HSE predicts that ordered Cd0.5Hg0.5S (Pna21, no. 33) ((001) plane strained biaxially by +1.5%) has a calculated lowest direct band-gap energy E_dir of 1.286 eV, a direction-averaged hole mass m_h (harmonic mean) of 0.291 m₀, an E_strained − E_unstrained of 3.520 meV atom⁻¹ and a mean in-plane normal stress in the tension-positive convention of 1.451 GPa.

HSE gives PtTbP (F-43m, no. 216) a maximum atom-resolved spin moment of 5.934 Bohr magnetons.

PET-OMat-S (machine-learned potential) predicts that Pt5Rh (P4/mmm, no. 123) ((001)-plane biaxial strain: +4.5%, cell clamped out of plane) has an E_strained − E_unstrained of 86.53 meV atom⁻¹ and a mean in-plane normal stress in the tension-positive convention of 17.92 GPa.

GGA-PBEsol predicts that Cd6S2Se3Te (Pm, no. 6) (+0.8% strain applied along the [001] axis) has a volume of 28.0 Å^3/atom.

sX-LDA gives ScPt2Zn (P4/mmm) (remark: doubtful) a mean carrier speed at the Fermi energy of 9.754 10⁵ m/s.

MACE-MPA-0 (machine-learned potential) predicts that Mn2CaNP (Cmcm, no. 63) has a bulk modulus of 124 GPa.

SG4 gives AuFe4Hf5 (P4/mmm, no. 123) a volume of 15.7 Å^3/atom.

TASK predicts that ordered AgAl0.5Ga0.5O2 (P2/m, no. 10) has an electron band mass of 0.47 m₀.